* Cl7 Cs1 Cu2 K2 (space group Ccce): r²SCAN+rVV10 largest atomic moment 0.51 μB, magnetisation 0.00 T
* Mo1 O6 Sr2 Ta1 (space group I4/m): DFT (r2SCAN) largest atomic moment 1.48 μB, magnetisation 0.00 T, lead of parallel spins over the best other order -115 meV per magnetic atom
* H6 Ni1 O6 Ti1 (space group R3): r²SCAN+U+rVV10 largest atomic moment 1.71 μB, magnetisation 0.00 T, lead of parallel spins over the best other order -2 meV per magnetic atom
* Co1 Fe1 Mn1 Rh1 (space group F-43m): DFT (r2SCAN) largest atomic moment 3.56 μB, magnetisation 2.07 T, size of the spin polarisation at Fermi level 56 %, lead of parallel spins over the best other order 131 meV per magnetic atom
* Ba1 Ni1 O5 Y2 (space group Immm): r²SCAN+U largest atomic moment 1.61 μB, magnetisation 0.00 T, lead of parallel spins over the best other order -57 meV per magnetic atom
* Fe3VS4 (space group P63mc): r²SCAN+rVV10 largest atomic moment 3.20 μB, magnetisation 0.00 T, lead of parallel spins over the best other order -226 meV per magnetic atom
* Co1 Mn1 Se2 (space group Pmc2_1): r²SCAN+rVV10 largest atomic moment 4.19 μB, magnetisation 0.26 T, lead of parallel spins over the best other order -184.7 meV per magnetic atom
* Sr2FeNbO6 (space group Cmmm): r²SCAN+U largest atomic moment 3.92 μB, magnetisation 0.00 T, lead of parallel spins over the best other order -181 meV per magnetic atom